Calculated properties

Calculations on TlN2F (Cm) with r2SCAN+rVV10 yield a volume of 22.0 Å³ per atom.
With r2SCAN, we obtain for Sr4AuN (No. 88) an absorption of a small sphere in water (400 to 700 nm) of 35 μm²/μm³ and an absorption of a small sphere in water (700 to 1350 nm) of 15 μm²/μm³.
Calculations on Y8Ni2S (No. 12) with r2SCAN yield a shear modulus of 26.6 GPa, a Young's modulus of 68.2 GPa, a Poisson ratio of 0.28, a density of 4.81 g/cm³, a hydrostatic bulk modulus of 51.2 GPa and a universal anisotropy index of 0.49.
Calculations on PdPt5Sn2 (No. 55) with r2SCAN yield a field gradient Vzz (Pd) of -8.37 ×10²¹ V/m², a field gradient's asymmetry (Pd) of 0.09, a quadrupole coupling size (Pd) of 134 MHz and a highest NQR line (Pd) of 40.0 MHz.
Calculations on YIr2Sn2 (P4/nmm) with r2SCAN yield a mean Bader charge (Y) of 1.84 e, a mean Bader charge (Ir) of -1.42 e and a mean Bader charge (Sn) of 0.50 e.
Calculations on VMnFe4 (No. 13) with r2SCAN yield a nearest neighbours (Fe–Fe) of 2.46 Å, a nearest neighbours (V–Fe) of 2.50 Å and a nearest neighbours (Mn–Fe) of 2.53 Å.
Calculations on CrFe14Si (No. 65) with r2SCAN yield a site moments (Cr) of -2.66 μB and a site moments (Si) of -0.10 μB.
Calculations on BaTe3 (Pmma) with r2SCAN+rVV10 yield a states at the Fermi level of 0.13 per eV per atom.
With r2SCAN, we obtain for MgNi6Al5 (Immm) a states at the Fermi level per eV per atom of its element (Ni 3d) of 0.50 and a states at the Fermi level per eV per atom of its element (Al 3p) of 0.27.
With r2SCAN+rVV10, we obtain for CsAuAl2Br8 (No. 148) an electrons per atom (filled shells, Cs 5p) of 6.0, a band centre from the valence band top (filled shells, Cs 5p) of -7.48 eV, an electrons per atom (filled shells, Au 5d) of 9.9, a band centre from the valence band top (filled shells, Au 5d) of -1.66 eV, an electrons per atom (filled shells, Al 3p) of 1.6 and an electrons per atom (filled shells, Br 4p) of 5.4.
Calculations on KCuNiF6 (No. 46) with r2SCAN+U yield an electron density of states mass of 4.7 m_e, an effective density of conduction states at 300 K of 2.6e+20 per cm³, a distance to the next conduction band of its spin of 0.00 eV, a hole mass of 4.2 m_e, a hole density of states mass of 7.3 m_e and an effective density of valence states at 300 K of 5e+20 per cm³.
Calculations on Ca2RhGe2 (No. 12) with r2SCAN yield an elastic constant (C11) of 93.9 GPa, an elastic constant (C12) of 48.4 GPa, an elastic constant (C13) of 36.4 GPa, an elastic constant (C22) of 137 GPa, an elastic constant (C23) of 38.0 GPa and an elastic constant (C33) of 142 GPa.
Calculations on Hf2Ru5B2As (No. 127) with r2SCAN yield a field gradient Vzz (Hf) of 13.2 ×10²¹ V/m², a field gradient's asymmetry (Hf) of 0.65, a quadrupole coupling size (Hf) of 1076 MHz, a highest NQR line (Hf) of 220 MHz, a field gradient Vzz (B) of -0.17 ×10²¹ V/m² and a field gradient's asymmetry (B) of 0.39.
Calculations on NiCoPdS4 (No. 74) with r2SCAN yield an electrons per atom (filled shells, S 3p) of 4.5 and a band centre from the Fermi level (filled shells, S 3p) of -4.39 eV.
With r2SCAN+rVV10, we obtain for K2GeSe4 (No. 14) a nearest neighbours (Ge–Se) of 2.27 Å, a nearest neighbours (Se–Se) of 2.36 Å and a nearest neighbours (K–Se) of 3.28 Å.
Calculations on TlVSbI6 (No. 149) with r2SCAN+U+rVV10 yield a volume of 40.6 Å³ per atom.